First-principles data

CHGNet 0.3.0 (machine-learned potential) predicts that NbSiC2 in P3m1, no. 156 (uniaxial strain ε = -0.75% along [1-100]) has an E_strained − E_unstrained of -0.459 meV atom⁻¹ and a uniaxial stress (+ tensile, − compressive) of -0.558 GPa. PET-OMat-S (machine-learned potential) predicts that InB2Sb3 in P3m1 (remark: without LO-TO splitting) has a highest Γ-point phonon frequency of 593 cm-1. PET-OMat-S (machine-learned potential) gives Zn2SSe in P3m1 (+1.5% uniaxial strain along [11-20]) a V/N of 22.0 Å³ per atom. PET-MAD-S 1.6 (machine-learned potential) predicts that SnGe2Si3N8 in Pm, no. 6 (+2.4% (010) biaxial strain) has a V/N of 12.4 Å³ per atom.